Simulation summary

revPBE+D3(BJ) predicts that a 2D sheet of AgP2BiSe6 (both in-plane lattice constants changed by -1.5%) has an electron effective mass m* of 0.21 m_e.
DFT-PBE gives YScAlN3 in P3m1 an electron effective mass m* of 0.28 m_e.